Task: estimate the RPBE on rescaled r2SCAN geometries result for sulfur trapped by the nickel vacancy in NiSi (nickel monosilicide) [Pnma] (remark: not checked against measurements).
Answer: log10 of the vacancies per host atom needed to trap half of the S (100 °C) -26.4, log10 of the vacancies per host atom needed to trap half of the S (400 °C) -14.8 and log10 of the vacancies per host atom needed to trap half of the S (800 °C) -9.4

Q: What does r2SCAN+rVV10 on rescaled r2SCAN geometries give for S trapped at a vacancy of Ni in NiAl [Pm-3m] (remark: not checked against measurements)?
A: The log10 of the vacancies per host atom needed to trap half of the S (100 °C) is -38.0, the log10 of the vacancies per host atom needed to trap half of the S (400 °C) is -21.1 and the log10 of the vacancies per host atom needed to trap half of the S (800 °C) is -13.3.

Task: estimate the PBEsol on rescaled r2SCAN geometries result for S trapped at a vacancy of Si in RuSi [Pm-3m] (remark: not checked against measurements; the small cell strains the interstitial, raising its energy).
Answer: log10 of the vacancies per host atom needed to trap half of the S (100 °C) -66.5, log10 of the vacancies per host atom needed to trap half of the S (400 °C) -36.9 and log10 of the vacancies per host atom needed to trap half of the S (800 °C) -23.1

Task: estimate the r2SCAN+rVV10 on rescaled r2SCAN geometries result for S at a vacancy trap site in Pd (palladium) [Fm3̄m] (remark: not checked against measurements; run without spin, though r2SCAN would give the crystal moments).
Answer: log10 of the vacancies per host atom needed to trap half of the S (100 °C) -22.1, log10 of the vacancies per host atom needed to trap half of the S (400 °C) -13.1 and log10 of the vacancies per host atom needed to trap half of the S (800 °C) -8.9